With HSE06, we obtain for Os on Al's site in alpha-Al2O3 (R-3c) (charge +1, spin 1, about C1 symmetry, nucleus: O with 3 Al at 1.85 to 2.00 Å and 1 Os at 1.98 Å, 1.98 Å from the atom with the most spin) (remark: not fully relaxed) a p contribution to the site's PAW-sphere spin magnetisation of 0.041 electrons.

Calculations on the O$_{\mathrm{N}}$–Si$_{\mathrm{B}}$ complex in c-boron nitride (lowest-energy configuration for each charge state) with r2SCAN (remark: the pair may not be bound; not checked against measurements) yield a transition level (2+/0) above E$_v$ of 3.39 eV, a pressure dependence of the (+2/0) level above E$_V$, d(E$_T$ − E$_V$)/dP of 4 meV/GPa and a pressure coefficient of the depth of the (+2/0) charge transition level below the conduction band edge of -1 meV/GPa.

Calculations on N_O + H near the interface of amorphous HfO$_2$ on amorphous In$_3$GaZn$_2$O$_8$ (distance from interface 1 into the amorphous In$_3$GaZn$_2$O$_8$: 0.5 Å) with HISS (remark: one site in one model; not checked against measurements) yield an E$_b$(H) at constant q = 0 (vs. free H atom, E$_b$ > 0 means bound) of 4.63 eV.

With DD-RSH-CAM, we obtain for the Na$_{\mathrm{Si}}$ defect in zircon-type hafnium orthosilicate a nearest-neighbour Na–O distance, charge state 0 of 1.95 Å, an off-center distance of the Na dopant, charge state 0 of 1.45 Å, a nearest-neighbour Na–O distance, charge state -2 of 1.95 Å, an off-center distance of the Na dopant, charge state -2 of 0.20 Å, a nearest-neighbour Na–O distance, charge state -3 of 1.95 Å and an off-center distance of the Na dopant, charge state -3 of 0.01 Å.

Calculations on the band of the Si-O stretch of OH bonded to Hf and Si (one mode per cell) at the reacting site before the step O-HfCl3* + MeNH2 → O-HfCl2(NHMe)* + HCl (earlier: HfCl4 binds at O-H and loses Cl as HCl) on hydroxylated α-cristobalite SiO$_2$(101) (single silanols, 4.9 OH/nm²) (1.6 nm² per periodic cell) with rev-vdW-DF2 (remark: not checked against measurements; less sure, as it couples to atoms that were held) yield a per-cell infrared absorption intensity for light polarized normal to the surface of 31 km/mol.

With r2SCAN, we obtain for an N dangling bond (backed by three Al) near the interface of Al2O3 on Al0.25Ga0.75N(0001) (1.1 Å into the Al0.25Ga0.75N from interface 2, the N face, (000-1), of Al0.25Ga0.75N against Al2O3, total charge 0, reaction: N-H → bare N + H on a nearby anion) (remark: one path at one site in one model; only H's modes are counted; not checked against measurements) a zero-point energy of the transition state minus that of the reactant state, with hydrogen of -0.150 eV, a ZPE correction to E$_a$,fwd with D in place of H of -0.106 eV, a ΔE$_{ZPE}$,rev (H) of -0.143 eV, a ΔZPE of the reverse barrier with deuterium of -0.101 eV, a ZPE correction to ΔE$_{rxn}$ with ordinary hydrogen (protium) of -0.007 eV and a ZPE correction to ΔE$_{rxn}$ with D in place of H of -0.005 eV.

With rev-vdW-DF2, we obtain for a bilayer of GaSe-type Ga2SSe (Se-Ga-Ga-S from the bottom) on GaS sliding from AbbA BccB to AbbA CaaC stacking (anion positions in capital letters, lowest plane first, strained to remove the lattice mismatch) (remark: not checked against measurements) an in-plane lattice parameter a of 3.645 Å, a change in the electrostatic potential rise from the vacuum below to the vacuum above of 38.7 mV and a switchable out-of-plane polarization P_2D (half the absolute change in dipole per area) of 0.171 pC/m.

With ωB97X-D3(BJ), we obtain for the gas-phase protolysis Al(CH3CH(CH3)O)(CH3)2 + CH3CH2OH → Al(CH3CH2O)(CH3)2 + CH3CH(CH3)OH a Δ‡S at 298 K and 1 bar (singlet PES, referenced to separated reactants) of -196.4 J/(mol K) and a ZPE contribution to ΔH‡ relative to the separated reactants on the singlet surface of -2.8 kJ mol⁻¹.

Calculations on Mo at the coincidence interface of Cu(111) with N-terminated WC-type TaN(0001) (one solute atom per 0.66 nm², matched at 4:3 surface cells, rotated by 30°, TaN strained by -0.6% and -0.6%) with r2SCAN (remark: not checked against measurements; an idealized interface, with no sites tried inside the TaN; the two sides sheared, so it depends on the coverage; the fracture surfaces are metastable) yield an E$_{seg}$^FS, solute from a bulk substitutional site in Cu to the Cu fracture surface (negative = binding) of 0.03 eV.

Calculations on the Bi$_{\mathrm{Ge}}$–In$_{\mathrm{Ge}}$ complex in germanium (experimental lattice constants, q = 0) with r2SCAN yield an average partial charge from Bader analysis of 3 germanium atoms 3.1 Å away from the defect center of -0.13 e, an average partial charge from Bader analysis of 3 germanium atoms 3.4 Å away from the defect center of -0.02 e, an average partial charge from Bader analysis of 5 germanium atoms 4.3 Å away from the defect center of 0.00 e and an average partial charge from Bader analysis of 3 germanium atoms 5.0 Å away from the defect center of 0.00 e.

Calculations on Be on Zr's site in monoclinic ZrO2 (P21/c) (net spin 0 μB at charge 0 and 1 μB at charge -1, in a metastable form at charge 0) with DD-r2SCAN (remark: it has rearranged away from the named sites; the same atoms are lower as another defect; a lower electronic state was found; one charge is never the lowest (negative U); from an extrapolated curve; such barriers missed their lab check, and real ones can be far lower) yield a classical barrier for electron capture at charge state 0 (configuration-coordinate diagram) of 0.00 eV and a Marcus barrier height for electron trapping at the defect with charge 0 of 0.08 eV.

Calculations on the Sr$_{\mathrm{Hf}}$–Zr$_{\mathrm{Hf}}$ complex in monoclinic hafnia (charge -1, spin 1/2, about C1 symmetry, nucleus: Hf with 7 O at 2.03 to 2.28 Å, 3.89 Å from the atom with the most spin) with HSE06 (remark: the isotropic part lacks core polarization) yield an A$_{iso}$(¹⁷⁷Hf) of 7.66 MHz and a dipolar ¹⁷⁷Hf hyperfine coupling constant T (A∥ = a$_{iso}$ + 2T) of 3.33 MHz.

Calculations on the reaction Si-O + CH3OH → Si-OCH3 + H-O of one molecule with one Si-O bond in P-doped amorphous SiO2 (PSG) with eight Si atoms for every P atom (simulation cell Si$_{32}$P$_4$O$_{74}$) (one 1.63 Å bond screened for low saddle-point and product energies, nearest neighbours 4 O for the attacked Si and 2 Si for the leaving O, whose bond angle is 126°) with transition-state theory on r2SCAN+rVV10 (remark: not checked against measurements; the glass is a bond-switching model; may be several orders of magnitude too high; no tunnelling or back reaction) yield an intrinsic rate constant at 25 °C with the molecule in place at the bond (log10 of the value in s⁻¹) of 1.1 and a log₁₀ k$_{eff}$ (effective rate per bond in s⁻¹, equilibrium with 1 bar gas, 25 °C) of 0.4.

Calculations on Cd on In's site in wurtzite InN (P63mc) with DD-RSH-CAM (remark: an unsure finite-size correction; not converged with the cell's size; a charge may not be stable; this method missed its lab check) yield an acceptor level (0/−) above E$_v$ of 0.63 eV and an acceptor level (0/−) below E$_c$ of 0.05 eV.

With HISS, we obtain for Mg substituting for Ga near the a-HfO$_2$/a-InGa$_3$Zn$_2$O$_8$ interface (0.5 Å deep in the a-InGa$_3$Zn$_2$O$_8$ layer measured from interface 2, bonded to 4 O) (remark: one site in one model; a metastable level in HSE06; the same calculation in HSE06 missed its lab check) a (0/-1) charge transition level above the a-InGa$_3$Zn$_2$O$_8$ VBM of 1.43 eV.

Calculations on F on Se's site in Ge4SeS3 (P-1) (an ordered alloy) with HSE06 yield a nearest-neighbour F–Ge distance, charge state +1 of 2.06 Å, an off-center distance of the F dopant, charge state +1 of 0.70 Å, a nearest-neighbour F–Ge distance, charge state -1 of 1.84 Å and an off-center distance of the F dopant, charge state -1 of 1.01 Å.